First-principles data

Q: What does DFT-PBEsol give for a sheet of InTe?
A: The calculated band gap is 1.30 eV.

Experiment gives Ga0.25Al0.75As (alloy, F-43m) a band gap of 2.0 eV (300 K, indirect, Schottky barrier photoresponse).
Task: estimate the HSE03 result for GaAl<sub>3</sub>As<sub>4</sub> (Amm2).
Answer: calculated band gap 1.77 eV